Calculated properties

r2SCAN predicts that orthorhombic InAgGeS4 in Pna2_1 has an E$_{form}$ of -0.49 eV per atom.

r2SCAN predicts that InGaAl2O6 in C2/c has an E$_{form}$ of -2.54 eV per atom.

r2SCAN+rVV10 predicts that Rb$_{2}$Ba$_{4}$O$_{5}$ in P-3m1, trigonal has an E$_{form}$ of -2.34 eV per atom.

r2SCAN gives ScMgIr2 in Fm-3m an E$_{form}$ of -0.77 eV per atom.